With HISS, we obtain for Pd4BiP [Cm, no. 8] (remark: doubtful: the cell and its end members may not have kept one structure) a ΔH_mix relative to Pd2P (Cmc21) and Pd2Bi (Cmc21) of 14.93 meV atom⁻¹. Calculations on Pd8Bi3P [Cm] with HSE06 (remark: doubtful: the cell and its end members may not have kept one structure) yield a ΔH_mix relative to Pd2P (Cmc21) and Pd2Bi (Cmc21) of -6.765 meV atom⁻¹. Calculations on Pd8BiP3 [Cm, no. 8] with AM05 (remark: doubtful: it includes the strain energy of another functional's geometry) yield a ΔH_mix relative to Pd2P (Cmc21) and Pd2Bi (Cmc21) of -7.381 meV atom⁻¹.